DFT results

* clean (111) surface of iridium, surface Ir atom (bonded to 9 Ir, and to Al of the adsorbate; level with the adsorbate-free surface's top heavy atom; one of 2 alike) beside the adsorbed product of the step AlCl3 → AlCl2* + Cl*, at a coverage of 0.98/nm²: r2SCAN ΔSCF on r2SCAN+rVV10 geometries (remark: its lab check passed, but had no case like this; the product may have lower forms) binding energy Eb of the iridium 4f7/2 level with respect to the Fermi energy after calibration to one experimental line 60.30 eV, Ir 4f7/2 chemical shift referenced to the substrate's own Ir 4f7/2 line -0.51 eV, initial-state term of ΔEB(Ir 4f7/2) relative to the substrate line -0.61 eV, core-hole screening contribution to the Ir 4f7/2 BE shift relative to the substrate signal 0.10 eV